We ran r2SCAN meta-GGA on Zn-vacancy-assisted migration of Zn-site In in zinc oxide (path: the lowest for long-range travel within one plane, charge -1) (remark: not checked against measurements) and found that its E<sub>mig</sub> is 1.19 eV. When the reaction N-H* + Zr(NMe2)4 → N-Zr(NMe2)3* + HNMe2 (first ligand exchange) on alpha-cristobalite SiO<sub>2</sub> (101) with NH<sub>2</sub> sites at an areal density of 4.9 per nm² (1.63 nm² cell) is calculated with RPBE//r2SCAN+rVV10 (remark: r2SCAN+rVV10 missed its lab check on barriers; the surface is metastable, as it has a lower form), the surface reaction barrier from the adsorbed reactant, E<sub>act</sub> is 0.56 eV, the E<sub>TS</sub> relative to separated reactants is 1.21 eV, the reverse reaction barrier relative to the adsorbed product state is 0.71 eV and the energetic span of the reaction path, desorption included (largest rise from any state to a later one) is 1.21 eV. We ran ωB97M-V/SMD//B3LYP-D4 on aqueous-phase silicon–nitrogen bond hydrolysis assisted by H<sub>3</sub>PO<sub>4</sub> in silicon nitride modeled as the SiH(OH)<sub>2</sub>-NHSiH<sub>3</sub> cluster (3 further explicit waters, etchant at 1 mol/L, associative path) (remark: this method missed its lab check; the change with temperature is unreliable; ωB97M-V's Si-N barriers are far below those from measured etch rates) and found that its free energy of activation ΔG<sub>act</sub> (80 °C, max. rise from reactants or any prior minimum) is 58.0 kJ/mol, its log10 of the per-bond transition state theory rate in s⁻¹ at 80 °C in 1 M etchant is 4.3, its free energy of activation ΔG<sub>act</sub> (160 °C, max. rise from reactants or any prior minimum) is 75.4 kJ/mol and its log10 of the per-bond transition state theory rate in s⁻¹ at 160 °C in 1 M etchant is 3.9. We ran ωB97M-V//ωB97X-D3(BJ) on gaseous Co(OH) (name: hydroxocobalt) (remark: not checked against measurements; spin-contaminated) and found that its IP_ad is 8.04 eV, its vertical electron affinity (VEA) is 1.01 eV, its adiabatic electron affinity EA_ad is 1.09 eV and its vertical electron detachment energy of the anion is 1.16 eV.